Computed values

Within LDA on r2SCAN+rVV10 geometries, a free-standing (001) film of 2 cation layers cut from polar orthorhombic (Pca21) ZrO2 (polar axis c, with 2 H2O taken up on each face per 27 Å² cell) (remark: not checked against measurements; includes the effect of the field from its faces' net charge; it may have no barrier to the lower form; only metastable) is found to have a slab energy in excess of the bulk crystal and free H2O at 0 K, divided by the total area of both surfaces of -0.477 J/m2 and a ΔE vs. bulk m-phase (P21/c) and free H2O at 0 K of -357.3 meV per cation.
a free-standing rhombohedral (R3) HfO2(111) slab with 5 cation layers (indexed on a 5.1 × 5.1 × 5.1 Å cell, with 2 × (O replaced by NH) on each face per 44 Å² cell, faces named by its polarization as cut) was studied in r2SCAN on r2SCAN+rVV10 geometries (remark: not checked against measurements; the film left that phase as it relaxed, and what it became depends on the search), where its surface excess energy per unit area, averaged over the top and bottom surfaces and referenced to the crystal and free NH3 and H2O at 0 K equals 1.793 J/m2 and its excess energy over the bulk monoclinic (P21/c) polymorph and free NH3 and H2O molecules at 0 K equals 696.7 meV per cation.
Within one-shot HSE06 on r2SCAN+rVV10 orbitals and geometries, an isolated slab with 5 metal-atom layers built from bulk non-polar Pbcn Hf0.5Zr0.5O2 in the (111) orientation (indexed on a 4.9 × 5.7 × 5.2 Å cell, Hf and Zr in alternate planes, in-plane lattice relaxed, with areas as cut, bare) (remark: not checked against measurements; the film left that phase as it relaxed, and what it became depends on the search) is found to have a surface excess energy per unit area relative to the parent crystal, averaged over both sides of 0.831 J/m2 and an energy with respect to the bulk monoclinic (P21/c) phase of 333.1 meV per cation.